formula & symmetry & method & result \\
\hline
Y3Ni3Ga8 & Cm & r2SCAN & density 6.91 g/cm³; energy above competing phases 62 meV/atom; cohesive energy 4.10 eV/atom; states at Fermi level 0.44 per eV per atom \\
cubic HfMn & Fd3̄m & r2SCAN & formation energy -0.13 eV per atom \\
trigonal TiTa₂Fe₈Al & P3m1 & r2SCAN & largest atomic moment 3.00 μB; magnetisation 1.17 T; size of the spin polarisation at Fermi level 7 %; lead of parallel spins over the best other order 35 meV per magnetic atom \\
Pb3CdSe4 & R-3m & r2SCAN+rVV10 & magnetic moment 0.00 μB per atom \\
P4N4F8 & P21/c & HSE06 & calculated least direct gap 7.37 eV \\
monoclinic Ba₂S₃ & C2/m & diffusion Monte Carlo on cohesion (with LDA's fixed nodes, against r2SCAN+rVV10) & correction by diffusion Monte Carlo to the cohesive energy -0.24 eV per atom \\
YMg3Pd & P21/m & the RPA on formation and cohesion (on r2SCAN's orbitals) & cohesive energy by the RPA 2.79 eV per atom; formation energy by the RPA -0.40 eV per atom \\
rhombohedral ZnTiF₆ & R3̄ & r2SCAN & magnetic moment 0.00 μB per atom \\